Simulation summary

With r2SCAN+rVV10, we obtain for amorphous Ge13Se87 (remark: a learned potential made the glass) a mean Born charge of Ge of 2.33 e and a mean Born charge of Se of -0.35 e.
With r2SCAN+rVV10, we obtain for non-crystalline AlTiTaOx (Al:Ti:Ta = 52:35:13) (remark: a learned potential made the glass) a mean Born charge of Al of 3.10 e, a mean Born charge of O of -2.19 e, a mean Born charge of Ta of 5.71 e and a mean Born charge of Ti of 4.54 e.
With r2SCAN+rVV10, we obtain for non-crystalline B-Si-O-N (cation ratio B:Si = 60:40, N/(N+O) = 0.15) (remark: a learned potential made the glass) a mean Born charge of B of 2.16 e, a mean Born charge of N of -1.87 e, a mean Born charge of O of -1.61 e and a mean Born charge of Si of 3.27 e.
Calculations on non-crystalline MgHfZrOx (Mg:Hf:Zr = 45:31:24) with r2SCAN+rVV10 (remark: a learned potential made the glass) yield a mean Born charge of Hf of 4.71 e, a mean Born charge of Mg of 2.11 e, a mean Born charge of O of -2.32 e and a mean Born charge of Zr of 4.89 e.
Calculations on non-crystalline AlTiHfOx (Al:Ti:Hf = 45:30:25) with r2SCAN+rVV10 (remark: a learned potential made the glass) yield a mean Born charge of Al of 3.04 e, a mean Born charge of Hf of 4.93 e, a mean Born charge of O of -2.24 e and a mean Born charge of Ti of 4.54 e.
Calculations on non-crystalline Al-Ca-Si-O-N (cation ratio Al:Ca:Si = 65:19:16, N/(N+O) = 0.38) with r2SCAN+rVV10 (remark: a learned potential made the glass) yield a mean Born charge of Al of 2.61 e, a mean Born charge of Ca of 2.41 e, a mean Born charge of N of -2.29 e, a mean Born charge of O of -1.99 e and a mean Born charge of Si of 2.95 e.
Calculations on amorphous Sn64Zn36 oxide with r2SCAN+rVV10 (remark: a learned potential made the glass) yield a mean Born charge of O of -2.06 e, a mean Born charge of Sn of 4.05 e and a mean Born charge of Zn of 2.22 e.
With r2SCAN+rVV10, we obtain for non-crystalline InZnGeSnOx (In:Zn:Ge:Sn = 35:25:21:19) (remark: a learned potential made the glass) a mean Born charge of Ge of 3.44 e, a mean Born charge of In of 3.29 e, a mean Born charge of O of -2.02 e, a mean Born charge of Sn of 4.00 e and a mean Born charge of Zn of 2.18 e.
With r2SCAN+rVV10, we obtain for amorphous Si66Mg20Ge14 oxide (remark: a learned potential made the glass; the cells have voids) a mean Born charge of Ge of 3.20 e, a mean Born charge of Mg of 2.01 e, a mean Born charge of O of -1.65 e and a mean Born charge of Si of 3.21 e.
Calculations on non-crystalline HfNbOx (Hf:Nb = 70:30) with r2SCAN+rVV10 (remark: a learned potential made the glass) yield a mean Born charge of Hf of 5.17 e, a mean Born charge of Nb of 5.88 e and a mean Born charge of O of -2.50 e.
With r2SCAN+rVV10, we obtain for non-crystalline YHfOx (Y:Hf = 54:46) (remark: a learned potential made the glass) a mean Born charge of Hf of 4.81 e, a mean Born charge of O of -2.46 e and a mean Born charge of Y of 3.79 e.
Calculations on amorphous As40Ge18Se42 with r2SCAN+rVV10 (remark: a learned potential made the glass) yield a mean Born charge of As of 0.44 e, a mean Born charge of Ge of 2.20 e and a mean Born charge of Se of -1.34 e.
Calculations on amorphous Ge42S35Se23 with r2SCAN+rVV10 (remark: a learned potential made the glass) yield a mean Born charge of Ge of 2.30 e, a mean Born charge of S of -1.74 e and a mean Born charge of Se of -1.53 e.
Calculations on amorphous Bi49Ti31Nb20 oxide with r2SCAN+rVV10 (remark: a learned potential made the glass) yield a mean Born charge of Bi of 4.42 e, a mean Born charge of Nb of 6.08 e, a mean Born charge of O of -2.65 e and a mean Born charge of Ti of 5.09 e.
With r2SCAN+rVV10, we obtain for amorphous In56W17Al15Si12 oxide (remark: a learned potential made the glass) a mean Born charge of Al of 2.89 e, a mean Born charge of In of 3.34 e, a mean Born charge of O of -1.97 e, a mean Born charge of Si of 3.33 e and a mean Born charge of W of 5.03 e.
Calculations on non-crystalline TaSiOx (Ta:Si = 73:27) with r2SCAN+rVV10 (remark: a learned potential made the glass) yield a mean Born charge of O of -2.24 e, a mean Born charge of Si of 3.88 e and a mean Born charge of Ta of 5.80 e.
With r2SCAN+rVV10, we obtain for non-crystalline HfNbWZrOx (Hf:Nb:W:Zr = 31:25:23:21) (remark: a learned potential made the glass; the cells have voids) a mean Born charge of Hf of 5.27 e, a mean Born charge of Nb of 5.64 e, a mean Born charge of O of -2.34 e, a mean Born charge of W of 5.69 e and a mean Born charge of Zr of 5.32 e.
With r2SCAN+rVV10, we obtain for non-crystalline LaHfAlOx (La:Hf:Al = 46:31:23) (remark: a learned potential made the glass) a mean Born charge of Al of 2.75 e, a mean Born charge of Hf of 4.67 e, a mean Born charge of La of 4.12 e and a mean Born charge of O of -2.40 e.
With r2SCAN+rVV10, we obtain for non-crystalline La-Hf-Ba-O-N (cation ratio La:Hf:Ba = 49:26:25, N/(N+O) = 0.13) (remark: a learned potential made the glass) a mean Born charge of Ba of 2.75 e, a mean Born charge of Hf of 4.22 e, a mean Born charge of La of 4.01 e, a mean Born charge of N of -3.06 e and a mean Born charge of O of -2.59 e.
Calculations on non-crystalline silicon hafnium germanium oxide (Si0.42Hf0.32Ge0.26O2) with r2SCAN+rVV10 (remark: a learned potential made the glass; the cells have voids) yield a mean Born charge of Ge of 3.34 e, a mean Born charge of Hf of 4.40 e, a mean Born charge of O of -1.86 e and a mean Born charge of Si of 3.40 e.
With r2SCAN+rVV10, we obtain for amorphous Al49P30B21 oxide (remark: a learned potential made the glass) a mean Born charge of Al of 2.80 e, a mean Born charge of B of 2.20 e, a mean Born charge of O of -1.60 e and a mean Born charge of P of 3.49 e.
Calculations on non-crystalline AlHfLaOx (Al:Hf:La = 40:38:22) with r2SCAN+rVV10 (remark: a learned potential made the glass) yield a mean Born charge of Al of 2.87 e, a mean Born charge of Hf of 4.76 e, a mean Born charge of La of 4.14 e and a mean Born charge of O of -2.28 e.
Calculations on amorphous Si66Zn34 oxide with r2SCAN+rVV10 (remark: a learned potential made the glass) yield a mean Born charge of O of -1.67 e, a mean Born charge of Si of 3.17 e and a mean Born charge of Zn of 1.97 e.
With r2SCAN+rVV10, we obtain for amorphous Ta46Ti31Pb23 oxide (remark: a learned potential made the glass) a mean Born charge of O of -2.55 e, a mean Born charge of Pb of 3.30 e, a mean Born charge of Ta of 6.13 e and a mean Born charge of Ti of 4.88 e.